| formula | symmetry | method | remark | c44 [GPa] | Poisson's ratio ν_H in the Hill approximation | longitudinal sound velocity v_l (polycrystalline) [km/s] | transverse wave speed c_T in a polycrystalline solid [km/s] | Debye temperature Θ_D from the average sound velocity [K] |
|---|---|---|---|---|---|---|---|---|
| Pt3Te8 | R-3 | MACE-MPA-0 (machine-learned potential) | - | 33.28 | 0.268 | 2.884 | 1.624 | 180.5 |
| Ti₆Sn₂O (titanium tin oxide) | No. 164 | SevenNet-l3i5 (machine-learned potential) | - | 39.51 | 0.355 | 5.262 | 2.495 | 330.4 |
| Zr2Nb3Fe | R-3m | MACE-MPA-0 (machine-learned potential) | doubtful: it relaxed to a cell whose proportions differ from the given one's by over 8% | 48.41 | 0.350 | 5.102 | 2.451 | 308.6 |
| ordered Sr₀.₅Ca₀.₅S₂ | No. 125 | DFT (r2SCAN) | - | 30.22 | 0.245 | 5.716 | 3.321 | 388.7 |